DFT results

The Ru 3d XPS peak of Bi6RuO12 in P-1 (reference: ruthenium, in space group 194) was studied in r2SCAN, where its binding energy from the Fermi level equals 281.89 eV, its binding energy shift equals 1.89 eV, its initial state part of the shift equals 1.92 eV and its screening part of the shift equals -0.03 eV. Hole-type charge carriers in RbSc(SO4)2 in P-3m1 was studied in HSE06 with spin–orbit coupling, where its Seebeck coefficient at 300 K (doping 1e+18 per cm³) equals 785 μV/K, its Seebeck coefficient at 300 K (doping 1e+19 per cm³) equals 587 μV/K, its Seebeck coefficient at 300 K (doping 1e+20 per cm³) equals 388 μV/K and its Seebeck coefficient at 300 K (doping 1e+21 per cm³) equals 190 μV/K. SnTeSe3 in P63mc was studied in r²SCAN+rVV10 (remark: has imaginary modes), where its most imaginary phonon frequency equals -17 cm-1. K2P2O5F2 in C2/c was studied in r2SCAN, where its highest phonon frequency equals 1336 cm-1, its highest longitudinal phonon frequency at gamma equals 1336 cm-1, its mean phonon frequency equals 427 cm-1, its Debye temperature of the mean phonon frequency equals 820 K, its widest phonon gap equals 169 cm-1 and its zero point energy equals 79.5 meV/atom.